Computed values

At the PBEsol on HSE06 geometries level, a Mn_Ga-N_i pair in gallium nitride (charge +1, spin 2, about Cs symmetry, nucleus: Ga with 4 N at 1.93 to 1.96 Å, 3.22 Å from the atom with the most spin, mean of 2 alike) (remark: a state with opposed spins is lower; not HSE06's ground state; the isotropic part lacks core polarization) shows a gallium-69 contact hyperfine constant of 20.9 MHz and an anisotropic part (A∥ − a_iso)/2 of the ⁶⁹Ga hyperfine interaction of 1.38 MHz.
According to DD-PBE0 on HSE06 geometries, a Br_O center in beta-gallium oxide (space group C2/m) (charge +2, spin 1/2, on the O site with 3 Ga at a mean 1.91 Å, about C1 symmetry, nucleus: Ga with 4 O at 1.80 to 1.93 Å, 1.93 Å from the atom with the most spin) (remark: this charge is never the stable one; the isotropic part lacks core polarization) has a gallium-69 contact hyperfine constant of -50.3 MHz and an anisotropic part (A∥ − a_iso)/2 of the ⁶⁹Ga hyperfine interaction of -1.60 MHz.
At the DD-PBE0 on HSE06 geometries level, a B_Ga-O_As pair in gallium arsenide (charge 0, spin 1/2, about C3v symmetry, nucleus: Ga with 4 As at 2.45 to 2.46 Å, 6.51 Å from the atom with the most spin, mean of 3 alike) (remark: this charge is never the stable one; the isotropic part lacks core polarization) shows a gallium-69 contact hyperfine constant of 24.9 MHz and an anisotropic part (A∥ − a_iso)/2 of the ⁶⁹Ga hyperfine interaction of 0.56 MHz.
At the DD-PBE0 on HSE06 geometries level, a Pd_Ga center in gallium phosphide (charge 0, spin 3/2, about Td symmetry, nucleus: Ga with 4 P at 2.36 to 2.37 Å, 3.84 Å from the atom with the most spin, mean of 12 alike) (remark: the ground state is unsure; the isotropic part lacks core polarization) shows a gallium-69 contact hyperfine constant of 7.46 MHz and an anisotropic part (A∥ − a_iso)/2 of the ⁶⁹Ga hyperfine interaction of 1.81 MHz.
According to PBEsol on HSE06 geometries, a Li_Zn-Li_Zn pair in IGZO (space group P2/m) (Ga and Zn ordered in rows, charge -1, spin 1/2, about Cs symmetry, nucleus: Ga with 5 O at 1.88 to 2.12 Å, 1.89 Å from the atom with the most spin) (remark: the isotropic part lacks core polarization) has a gallium-69 contact hyperfine constant of -97.1 MHz and an anisotropic part (A∥ − a_iso)/2 of the ⁶⁹Ga hyperfine interaction of -0.80 MHz.
At the DD-PBE0 on HSE06 geometries level, a Ga_Si-Mg_Si pair in 4H-silicon carbide (4H polytype, charge 0, spin 3/2, on the hexagonal site of Si and the quasi-cubic site of Si, about Cs symmetry, nucleus: Ga with 4 C at 1.99 Å, part of the defect, 1.99 Å from the atom with the most spin) (remark: the isotropic part lacks core polarization) shows a gallium-69 contact hyperfine constant of -31.6 MHz and an anisotropic part (A∥ − a_iso)/2 of the ⁶⁹Ga hyperfine interaction of 2.83 MHz.
According to PBEsol on HSE06 geometries, a Ga_Al-N_O pair in α-alumina (charge +2, spin 1/2, about C1 symmetry, nucleus: Ga with 5 O at 1.82 to 2.13 Å, part of the defect, 2.64 Å from the atom with the most spin) (remark: the isotropic part lacks core polarization) has a gallium-69 contact hyperfine constant of -25.4 MHz and an anisotropic part (A∥ − a_iso)/2 of the ⁶⁹Ga hyperfine interaction of 2.02 MHz.